First-principles data

Crystal  Case  Theory  Remark  Result
α-cristobalite SiO2(101) with 4.9 OCH3 per nm²  reaction Ru(tmm)(CO)3 → Ru(tmm)(CO)2* + CO (Ru(tmm)(CO)3 = tricarbonyl(trimethylenemethane)ruthenium), 1.63 nm² cell  r²SCAN+rVV10  -  q<sub>Bader</sub> of the reacting O atom at the transition state -1.41 e; q<sub>Bader</sub> of the reacting Ru atom at the transition state 0.89 e; q<sub>Bader</sub> of the reacting C atom at the transition state 1.13 e
(-111) facet of monoclinic HfO<sub>2</sub> bearing 2.3 terminal and 2.3 bridging hydroxyl (OH) groups per square nanometer  reaction Ru(tmm)(CO)3 → RuC7H6O3* (in which the surface's O-H bond parts; Ru(tmm)(CO)3 = tricarbonyl(trimethylenemethane)ruthenium) at a full inhibitor layer of (dimethylamino)trimethylsilane (bound by SiMe3(NMe2) + H* → SiC3H9* + C2H7N; 3.1 per nm²), 1.31 nm² cell  r²SCAN+rVV10  -  q<sub>Bader</sub> of the reacting O atom at the transition state -1.24 e; q<sub>Bader</sub> of the reacting H atom at the transition state 0.64 e; q<sub>Bader</sub> of the reacting C atom at the transition state 1.16 e
amorphous MoO<sub>3</sub> surface bearing 4.1 OH groups per square nanometer, a model of the native oxide on Mo metal  reaction O-[C3H9Si]* + MoCl5 → O-MoCl4* + [C3H9Si]Cl at a full inhibitor layer of (dimethylamino)trimethylsilane (bound by SiMe3(NMe2) + H* → SiC3H9* + C2H7N; 2.7 per nm²), less one molecule per cell,, 1.46 nm² cell  r²SCAN+rVV10  may be too low, as electrons probably enter the slab's coarsely sampled conduction band; one patch of a glass that a learned potential made  q<sub>Bader</sub> of the reacting O atom at the transition state -1.14 e; q<sub>Bader</sub> of the reacting Si atom at the transition state 2.84 e; q<sub>Bader</sub> of the reacting Mo atom at the transition state 2.19 e; q<sub>Bader</sub> of the reacting Cl atom at the transition state -0.57 e
amorphous WO3 with 4.1 OH per nm² (a model of tungsten's native oxide), carrying the product of O-H* + Ru(EtCp)(NC4H4) → O-Ru(EtCp)* + pyrrole  reaction Ru(EtCp)* + H2 → RuH(EtCp)* + H* (with that H on an atom that held the fragment), 1.46 nm² cell  r²SCAN+rVV10  one patch of a glass that a learned potential made; the reference surface relaxed to a lower form  q<sub>Bader</sub> of the reacting O atom at the transition state -1.12 e; q<sub>Bader</sub> of the reacting Ru atom at the transition state 0.83 e
hydroxylated wurtzite ZnO(0001), with 5.6 bridging OH per nm²  reaction O-H* + Hf(NMe2)4 → O-Hf(NMe2)3* + HNMe2 (Hf(NMe2)4 = tetrakis(dimethylamido)hafnium) at a full inhibitor layer of (dimethylamino)trimethylsilane (bound by SiMe3(NMe2) + H* → SiC3H9* + C2H7N; 2.8 per nm²), less one molecule per cell,, 1.44 nm² cell  r²SCAN+rVV10  other bonds change too; the polar slab has an unscreened field  q<sub>Bader</sub> of the reacting O atom at the transition state -1.30 e; q<sub>Bader</sub> of the reacting H atom at the transition state 0.56 e; q<sub>Bader</sub> of the reacting Hf atom at the transition state 2.53 e; q<sub>Bader</sub> of the reacting N atom at the transition state -1.19 e
model of the native oxide film on cobalt, wurtzite CoO(0001) with bridging OH at a surface density of 5.7 nm⁻²  reaction O-H* + Hf(NMe2)4 → O-Hf(NMe2)3* + HNMe2 (Hf(NMe2)4 = tetrakis(dimethylamido)hafnium) at a full inhibitor layer of ethanol (bound by EtOH + OH* → C2H5O* + H2O; 5.7 per nm²), less one molecule per cell,, 1.40 nm² cell  r²SCAN+rVV10  -  q<sub>Bader</sub> of the reacting O atom at the transition state -1.30 e; q<sub>Bader</sub> of the reacting H atom at the transition state 0.54 e; q<sub>Bader</sub> of the reacting Hf atom at the transition state 2.49 e; q<sub>Bader</sub> of the reacting N atom at the transition state -1.23 e
bare Ru(0001)  reaction [C4H11O3Si]H* + Hf(NMe2)4 → [C4H11O3Si]Hf(NMe2)3* + HNMe2 (Hf(NMe2)4 = tetrakis(dimethylamido)hafnium) at a full inhibitor layer of butyltrihydroxysilane (bound by Si(nBu)(OH)3 → SiC4H11O3* + ½ H2; 5.1 per nm²), 1.57 nm² cell  r²SCAN+rVV10  an unconfirmed saddle  q<sub>Bader</sub> of the reacting O atom at the transition state -1.56 e; q<sub>Bader</sub> of the reacting H atom at the transition state 0.54 e; q<sub>Bader</sub> of the reacting Hf atom at the transition state 2.42 e; q<sub>Bader</sub> of the reacting N atom at the transition state -1.26 e
rutile SnO<sub>2</sub>(110) bearing 4.7 on-top (terminal) OH and 4.7 bridging OH per square nanometre  reaction O-H* + HfCl4 → O-HfCl3* + HCl at a full inhibitor layer of (dimethylamino)trimethylsilane (bound by SiMe3(NMe2) + H* → SiC3H9* + C2H7N; 2.3 per nm²), less one molecule per cell,, 1.29 nm² cell  r²SCAN+rVV10  an unconfirmed saddle; sensitive to the slab's thickness  q<sub>Bader</sub> of the reacting O atom at the transition state -1.29 e; q<sub>Bader</sub> of the reacting H atom at the transition state 0.59 e; q<sub>Bader</sub> of the reacting Hf atom at the transition state 2.55 e; q<sub>Bader</sub> of the reacting Cl atom at the transition state -0.70 e
OH-terminated hexagonal La<sub>2</sub>O<sub>3</sub>(0001) at a coverage of 10.0 OH nm⁻²  reaction Ru(dmbd)(CO)3 → RuC9H10O3* (in which the surface's O-H bond parts; Ru(dmbd)(CO)3 = tricarbonyl(2,3-dimethylbutadiene)ruthenium), 1.20 nm² cell  r²SCAN+rVV10  the slab has a lower form; the surface has many forms, and lower ones may exist  q<sub>Bader</sub> of the reacting O atom at the transition state -1.23 e; q<sub>Bader</sub> of the reacting H atom at the transition state 0.60 e; q<sub>Bader</sub> of the reacting C atom at the transition state 1.03 e
model Ru native oxide: disordered RuO<sub>2</sub> overlayer on Ru(0001), 3.8 OH per nm²  reaction O-H* + Hf(NMe2)4 → O-Hf(NMe2)3* + HNMe2 (Hf(NMe2)4 = tetrakis(dimethylamido)hafnium) at a full inhibitor layer of 3-hexyne (bound by hexyne → C6H10*; 0.6 per nm²), 1.57 nm² cell  r²SCAN+rVV10  an unconfirmed saddle; one patch of a glass that a learned potential made  q<sub>Bader</sub> of the reacting O atom at the transition state -1.13 e; q<sub>Bader</sub> of the reacting H atom at the transition state 0.58 e; q<sub>Bader</sub> of the reacting Hf atom at the transition state 2.48 e; q<sub>Bader</sub> of the reacting N atom at the transition state -1.23 e